Calculated properties

otherwise clean InP(111)A-(2×2), reaction H2(g) + CH3* → H* + CH4(g) (exchange with a surface group; the molecule's H atom bonds to the surface group's C atom, and the rest of the molecule stays on the surface) at a surface In atom, adjacent P-H group, surface supercell of 1.80 nm²
functional: r2SCAN+rVV10
remark: not checked against measurements
activation barrier (from the adsorbed state): 1.22 eV
transition-state energy (relative to the separated reactants): 1.16 eV
reverse barrier (from the adsorbed products): 1.76 eV
overall barrier (largest rise from any state to a later one, desorption included): 1.22 eV

low-cristobalite SiO<sub>2</sub>(101) carrying 4.9 single (Q³) SiOH groups per 100 Å², reaction Ta-O-H* + ZnEt2 → Ta-O-ZnEt* + C2H6 (next cycle's ligand exchange; following O-H* + TaCl5 → O-TaCl4* + HCl and then O-TaCl4* + H2O → O-TaCl3(OH)* + HCl and then O-TaCl3(OH)* + H2O → O-TaCl2(OH)2* + HCl and then O-TaCl2(OH)2* + H2O → O-TaCl(OH)3* + HCl and then O-TaCl(OH)3* + H2O → O-Ta(OH)4* + HCl; the grafted Ta is bonded to one O and one OH of the surface), simulation box cross-sectional area: 1.63 nm2
functional: rev-vdW-DF2//r2SCAN+rVV10
remark: r2SCAN+rVV10 missed its lab check on barriers
activation barrier (from the adsorbed state): 0.26 eV
transition-state energy (relative to the separated reactants): -0.35 eV
reverse barrier (from an intermediate): 1.27 eV
overall barrier (largest rise from any state to a later one, desorption included): 0.26 eV

(111) surface of germanium with one H atop every top-layer Ge atom, etch step I(g) → I (on its neighbour Ge), with the surface's Ge-Ge (the named bond) parted, which frees GeI3 (the first reaction of I• near the Ge-Ge back bond of (*Ge)GeI3), periodic surface cell, 1.25 nm² in area
functional: RPBE//r2SCAN+rVV10
remark: r2SCAN+rVV10 missed its lab check on barriers; a barrierless path may exist; a lower path may exist; another bond may react more easily; semilocal DFT tends to lower or remove radicals' barriers
activation barrier (from the adsorbed state): 0.65 eV
reverse barrier: 1.60 eV

β-ZrF<sub>4</sub>(100) with one added ZrF<sub>4</sub> unit, ligand transfer F* + AlCl(CH3)2 → Cl* + AlF(CH3)2, which hands Cl to the added Zr atom (originally bonded to 6 F), periodic surface cell, 1.54 nm² in area
functional: ωB97M-V//r2SCAN+rVV10
remark: r2SCAN+rVV10 missed its lab check on barriers; a higher saddle may lie on the way; a lower path may exist; the saddle may be that of another motion
activation barrier (from the adsorbed state): 0.43 eV
transition-state energy (relative to the separated reactants): -1.16 eV
reverse barrier (from the adsorbed products): 0.68 eV
overall barrier (largest rise from any state to a later one, desorption included): 2.02 eV

amorphous InGaZnO4 with 6.9 OH per nm², reaction O-H* + ZnMe2 → O-ZnMe* + CH4 (first ligand exchange), 1.16 nm² cell
functional: HSE06-D3(BJ)//r2SCAN+rVV10
remark: r2SCAN+rVV10 missed its lab check on barriers; one patch of a glass that a learned potential made
activation barrier (from the adsorbed state): 0.64 eV
transition-state energy (relative to the separated reactants): -0.34 eV
reverse barrier (from the adsorbed products): 1.15 eV
overall barrier (largest rise from any state to a later one, desorption included): 0.64 eV

hydroxylated wurtzite ZnO (10-10) with terminal OH, bridging OH and H<sub>2</sub>O densities of 3.0, 3.0 and 3.0 nm⁻² respectively, reaction O-H* + GaMe3 → O-GaMe2* + CH4 (first ligand exchange), slab model with a 1.34 nm² lateral cell
functional: RPBE//r2SCAN+rVV10
remark: r2SCAN+rVV10 missed its lab check on barriers
activation barrier (from the adsorbed state): 0.58 eV
transition-state energy (relative to the separated reactants): 0.76 eV
reverse barrier (from the adsorbed products): 1.96 eV
overall barrier (largest rise from any state to a later one, desorption included): 0.76 eV

clean GaAs(110) surface, etch step *AsH2 + *AsH → *As + AsH3(g) (AsH3 forming from AsH2 and a neighbouring AsH; once the site has reacted with 3 HCl), simulation box with 1.35 nm² in-plane area
functional: r2SCAN+rVV10
remark: not checked against measurements; the initial surface may have a lower form
activation barrier: 1.61 eV

hydroxylated m-HfO<sub>2</sub>(-111), OH_t = 2.3 nm⁻² and OH_br = 2.3 nm⁻² (t = terminal, br = bridging), reaction Cr(CO)6 → Cr(CO)5* + CO (neutral ligand's displacement), slab model with a 1.31 nm² lateral cell
functional: ωB97M-V//r2SCAN+rVV10
remark: not checked against measurements; a more strongly bound state lies off this path; the barrier may be largely the molecule's release from another site
activation barrier (from the adsorbed state): 1.46 eV
overall barrier (largest rise from any state to a later one, desorption included): 1.46 eV

rutile SnO<sub>2</sub>(110) fluorinated to a coverage of 9.3 F atoms/nm², ligand transfer F* + Sn(acac)2 → acac* + SnF(acac), which hands acac to a top Sn atom (originally bonded to 5 O and 1 F), periodic surface cell, 1.29 nm² in area
functional: rev-vdW-DF2//r2SCAN+rVV10
remark: r2SCAN+rVV10 missed its lab check on barriers; a higher saddle may lie on the way; a lower path may exist; a structure isn't fully relaxed; crowded by its periodic images; its electronic state is in doubt; sensitive to the slab's thickness; the saddle may be that of another motion
activation barrier (from the adsorbed state): 3.56 eV
transition-state energy (relative to the separated reactants): -0.43 eV
reverse barrier (from the adsorbed products): 0.53 eV

Si(110) with H termination away from the reaction site, reaction I* + H* → HI(g) (recombinative desorption) at two top atoms that face each other across a trough (Ge-I and Ge-H), slab model with a 1.25 nm² lateral cell
functional: r2SCAN+rVV10
remark: this method missed its lab check on barriers; no saddle was found
activation barrier: 2.66 eV

GaF3(01-12) at its fivefold site, ligand transfer F* + Ga(NMe2)3 → NMe2* + GaF(NMe2)2, which hands NMe2 to a top Ga atom (originally bonded to 5 F), 2.01 nm² cell
functional: rev-vdW-DF2//r2SCAN+rVV10
remark: r2SCAN+rVV10 missed its lab check on barriers; a higher saddle may lie on the way; a lower path may exist; the saddle may be that of another motion
activation barrier (from the adsorbed state): 1.11 eV
transition-state energy (relative to the separated reactants): -1.77 eV
reverse barrier (from the adsorbed products): 0.58 eV

adsorbate-free Ta(110), reaction CoCp(CO)2 → Co(C5H5)(CO)* + CO* (dissociative adsorption), slab model with a 1.23 nm² lateral cell
functional: RPBE//r2SCAN+rVV10
remark: r2SCAN+rVV10 missed its lab check on barriers; a structure isn't fully relaxed
activation barrier (from the adsorbed state): 0.29 eV
transition-state energy (relative to the separated reactants): -3.46 eV